crystal & symmetry & system & method & remark & result \\
\hline
CsCl-type CaHg & Pm-3m & - & r2SCAN & - & density of states within about 0.2 eV of the Fermi level 0.526 states/eV per atom; mean Fermi velocity 8.702 10⁵ m/s; shear modulus (Hill average) 23.74 GPa; Young's modulus (Hill average) 59.96 GPa; elastic constant C11 63.64 GPa; elastic constant C12 31.42 GPa \\
Li4CaCdSi2 & R-3m & - & revPBE & - & density of states within about 0.2 eV of the Fermi level 0.206 states/eV per atom \\
HfPtS2Te2 & Pm & +1% biaxial strain in the (001) plane & PBE & doubtful & density of states within about 0.2 eV of the Fermi level 0.121 states/eV per atom \\
LiFeP & P4/nmm & +3% uniaxial strain along [001] & PBEsol & - & density of states within about 0.2 eV of the Fermi level 0.523 states/eV per atom; energy relative to the unstrained cell 3.553 meV/atom; uniaxial stress, positive in tension 2.879 GPa \\
Ti2TaMo3 & Cmmm & +2% biaxial strain in the (001) plane & WC & - & density of states within about 0.2 eV of the Fermi level 1.015 states/eV per atom \\
Cr2PSi & P-6m2 & - & PBE & - & density of states within about 0.2 eV of the Fermi level 0.547 states/eV per atom; mean Fermi velocity 2.686 10⁵ m/s \\
CoNiSi2 & Pmn21 & -0.5% biaxial strain in the (100) plane & PBEsol & - & density of states within about 0.2 eV of the Fermi level 0.354 states/eV per atom \\
D022 Ni3Ta & - & - & PW91 & - & density of states within about 0.2 eV of the Fermi level 0.369 states/eV per atom; mean Fermi velocity 4.438 10⁵ m/s \\
Lu2Pd2Pb & P4/mbm & - & r2SCAN & - & density of states within about 0.2 eV of the Fermi level 0.487 states/eV per atom \\
Cu2GaAl2 & P3m1 & at 4 GPa & LDA (VWN) & - & density of states within about 0.2 eV of the Fermi level 0.292 states/eV per atom \\
A15 V3Pb & - & +0.8% uniaxial strain along [111] & LDA (VWN) & - & density of states within about 0.2 eV of the Fermi level 1.398 states/eV per atom \\
Fe4N & Pm-3m & - & PBEsol & - & density of states within about 0.2 eV of the Fermi level 1.154 states/eV per atom; spin polarisation near the Fermi level -33.52 %; energy relative to the P-43m structure -296.6 meV/atom \\